clean (111) surface of iridium, surface Ir atom (bonded to 9 Ir, and to Ta of the adsorbate; 0.1 Å above the adsorbate-free surface's top heavy atom) beside intact adsorbed Ta(NtBu)(NEt2)3, 0.63 nm⁻² coverage | RPBE ΔSCF on r2SCAN+rVV10 geometries (remark: its lab check passed, but had no case like this) | core-level Ir 4f7/2 binding energy (from the Fermi level, calibrated to one measured line): 60.44 eV | core-level Ir 4f7/2 binding-energy shift (relative to the substrate's own line): -0.36 eV